compound; space group; functional; heat of formation [eV per atom]
PtMgLi; F-43m, no. 216; r2SCAN; -0.43